DFT results

formula	symmetry	theory	formation energy [eV/atom]	experimental value
MgP₂	I4₁22	DFT-r2SCAN	-0.47	-
Mn₅OF₁₁	P1	r2SCAN+U	-2.71	-
NiAs-type MnSe	-	DFT-r2SCAN	-0.93	MnSe (Fm-3m): formation enthalpy = -37 kcal/mol, or -0.802 eV/atom (298 K)
LaYO2(O2)	Cm	DFT-r2SCAN	-3.16	-
AgCdCr4Se8	F-43m	DFT-r2SCAN	-0.74	-
CoNi₂	Immm	DFT-r2SCAN	-0.01	-
Au₂HfAl	Fm3̄m	DFT-r2SCAN	-0.53	-
BaDy2O4	Pnma	DFT-r2SCAN	-3.61	-
hexagonal antiperovskite Ba₃BiN	-	DFT-HSE06	-0.91	-
CuAu-type MnRh	-	DFT-r2SCAN	-0.42	-
Sc₅Se₄S	I4/m	DFT-PBEsol	-1.75	-
Li3TmS3	R-3	DFT-HSE06	-1.78	-
orthorhombic SrBi₂Ta₂O₉	Cmc2₁	DFT-r2SCAN	-2.60	-
Ag2CdSiTe4	I-4	HSE06+D3	-0.18	-
CaCo2O4	Pnma	DFT-r2SCAN	-1.91	-
Na₃TiSe₃	C2/m	r2SCAN+rVV10	-1.28	-
MgSiO3	Pbca	DFT-r2SCAN	-3.07	formation enthalpy = -1545.6 kJ/mol (enstatite, 298.15 K)
Zr₃Ni₆Al₂	Im3̄m	DFT-r2SCAN	-0.57	-
IrPt₂Au	P4/mmm	DFT-r2SCAN	0.09	-
MgMn2(PO4)2	P-1	r2SCAN+U	-2.57	-
Y₂PtSe	P6₃/mmc	DFT-r2SCAN	-1.61	-
Gd₂Ti₂O₅Te₂	I4/mmm	DFT-HSE06	-2.79	-
Sr₃Ta₂O₈	I4₁/a	DFT-r2SCAN	-3.24	-
Zr₈N₅	R3̄m	DFT-r2SCAN	-1.53	-
Ce₅Sb₄As	I4/mmm	r2SCAN+rVV10	-1.41	-
TiMoC2	R-3m	DFT-r2SCAN	-0.52	-
CuTi₂O₂(PO₄)₂	P2₁/c	r2SCAN+U	-2.62	-
AcPt₃	P6₃/mmc	DFT-r2SCAN	-0.97	-
Mg₃Fe₂O₇	Cmc2₁	r2SCAN+U	-2.14	-
BaLaSmCuO₅	Cmmm	r2SCAN+rVV10	-2.96	-
LiZn3Se4	I-42m	r2SCAN+rVV10	-0.78	-
Ca₅Ga₂As₆	Pbam	DFT-r2SCAN	-1.13	-